| formula | symmetry | theory | mean distance from the Tl site to its 6 nearest neighbours [Å] |
|---|---|---|---|
| RbTlBi₂O₄ | C2, no. 5 | PBE | 3.055 |